Compound & Symmetry & Case & Functional & Ionisation energy [eV] \\
\hline
Cu1 Na1 O2 & C2/m, monoclinic & (10-1) surface & r2SCAN+U & 5.87 \\